DFT results

## Au₂BaPAs (I4mm, No. 107)
DFT-LDA results
formation energy per atom: -0.53 eV atom⁻¹

## SnZn₆Ge (Pmm2, No. 25)
DFT (PBEsol) results
formation energy per atom: 0.14 eV atom⁻¹